| compound | space group | method | remark | energy of formation [eV/atom] | observed |
|---|---|---|---|---|---|
| TiSi2O6 | C222 | DFT-PBEsol | - | -2.93 | - |
| SrCdAsBr | Pmm2 | DFT-PBE | - | -0.93 | - |
| TaSbS5 | I4mm | SevenNet-0 (machine-learned potential) | - | -0.15 | - |
| HfRuC | P-62m | PET-MAD-S 1.6 (machine-learned potential) | - | -0.41 | - |
| Ba2Co4Ge5 | Cmcm | DFT-PBE | - | -0.39 | - |
| Ta3SiC4 | P-43m | DFT-PBE | doubtful: it includes the strain energy of another functional's geometry | 0.10 | - |
| TiTaSiGe | Pmmm | DFT-PBEsol | - | -0.41 | - |
| MgZn2O3 | P3m1 | DFT (LDA) | - | -2.14 | - |
| GdLuO3 | P3m1 | DFT-PBEsol | - | -3.65 | - |
| InAlBi2 | R-3m | r²SCAN+D4 | doubtful: it includes the strain energy of another functional's geometry | 0.13 | - |
| Sn4SSe3 | P4/mmm | DFT (LDA) | - | -0.45 | - |
| SbBP2 | P3m1 | DFT-PBEsol | - | 0.08 | - |
| CoSi | Fm-3m | DFT-PBEsol | - | 0.02 | CoSi (FeSi type, P213): formation enthalpy = -24 kcal/mol |
| B1-MoN | - | rev-vdW-DF2 | - | -0.20 | MoN (phase not stated): formation enthalpy = -0.369 eV/atom |
| ZrTiS2Se2 | Pm | DFT-PBEsol | doubtful: it includes the strain energy of another functional's geometry | -1.33 | - |
| HfSnO4 | P-4m2 | DFT-PBE | - | -2.50 | - |